Computed values

SnSiGe2 [R3m], -1% biaxial strain parallel to (0001) by PET-MAD-S 1.6 (machine-learned potential) → total energy per atom referenced to zero strain 1.951 meV/atom, avg. in-plane stress (+ = tension) -1.311 GPa
SnGeO4 [Pmn21], [001], [100] shear strain component = +1.12% by PET-OMAD-S (machine-learned potential) → total energy per atom referenced to zero strain 0.413 meV/atom, shear stress 1.091 GPa
rutile-type ZrO2 [P42/mnm], +1.2% biaxial strain in the (100) plane by rigid-ion Morse (force field) → total energy per atom referenced to zero strain 3.576 meV/atom, avg. in-plane stress (+ = tension) 3.715 GPa
WMo3S6Se2 [Pmm2], +3.6% shear strain between [100] and [001] by vdW-DF-cx → total energy per atom referenced to zero strain 6.231 meV/atom, shear stress 3.006 GPa